formula	space group	theory	magnetization M [μB/atom]
CsAg₅Cl₈	P1̄	r2SCAN+rVV10	0.00
Ba₂Sr₆Ni	Fm3̄m	r2SCAN meta-GGA	0.05